{"formula": "monoclinic WMo2Pt6", "sg": "#12", "xc": "DFT-PBEsol", "energy of formation [eV per atom]": -0.40}